Simulation summary

compound & space group & case & functional & hole mass (harmonic mean over directions) [m_e] \\
\hline
HgTeCl & P-1 & sheet, 4 layers & r²SCAN+D3(BJ)+SOC & 0.266 \\